Relaxed structures from a DFT study of an ordered monolayer of the thiol C12H10S (R-SH → RS* + H*, R = biphenyl-4-yl, H* on a surface anion) on bare monoclinic ZrO2(-111)

They can include metastable forms, forms that only their symmetry keeps from distorting, and reference structures, such as a clean host or a free molecule. Many lattices were held, and may come from another functional. Learned potentials proposed many of the starting structures, and made any amorphous part.

A slab (12 C, 10 H, 24 O, 1 S and 12 Zr atoms), relaxed in rev-vdW-DF2 with the first 12 atoms held:
59
Lattice="6.3199 3.705 0 -5.6504 3.705 0 0 0 36" pbc="T T F"
O -3.968 3.232 1
O 5.032 4.147 1.446
O -1.214 4.237 1.537
Zr -2.443 2.347 1.899
O 2.582 4.364 1.926
O 1.8 2.027 2.142
Zr 3.832 2.599 2.155
Zr 0.589 0.353 2.428
Zr 0.657 3.833 2.431
O 0.226 5.848 2.948
O -0.562 2.257 3.149
O -3.377 3.098 3.498
O 3.769 2.977 4.14
O 1.049 3.914 4.521
O 0.244 0.319 4.749
Zr -0.099 5.777 5.055
O -1.401 4.169 5.197
Zr -0.274 2.315 5.335
Zr -3.365 3.588 5.517
O -2.212 1.728 5.646
Zr 2.788 3.861 5.777
O 1.785 1.888 6.111
O 1.657 5.7 6.307
O 4.514 2.893 6.64
O -0.196 2.895 7.391
O -2.98 3.669 7.678
O 2.463 3.776 7.9
O 0.214 0.209 8.346
Zr 1.542 1.784 8.306
Zr 2.086 5.789 8.521
Zr 4.565 3.334 8.593
Zr -1.236 3.613 8.961
O 0.154 5.24 8.966
O -2.216 1.615 9.145
O -2.289 5.5 9.337
O 0.438 2.644 9.935
H 0.416 2.116 10.762
S -4.079 3.354 10.875
C -2.537 3.098 11.7
H 3.648 4.645 11.728
H -2.102 5.208 11.901
C -2.08 1.806 12.031
C -1.75 4.195 12.109
C -0.895 1.623 12.731
C -0.567 4.002 12.826
H -0.561 0.602 12.928
H -0.011 4.885 13.15
C -0.108 2.716 13.157
H 1.997 4.441 13.476
C 1.134 2.504 13.935
C 2.123 3.502 14.019
H 0.614 0.503 14.602
C 1.362 1.298 14.628
C 3.279 3.309 14.776
H 4.023 4.108 14.828
C -3.126 4.805 15.37
C 3.488 2.107 15.454
H -2.975 3.856 15.892
H -1.255 5.658 16.042
